DFT results

(010)-oriented GaAl2Sb3 surface (Imm2), 6.5 Å film / LDA / WF 4.83 eV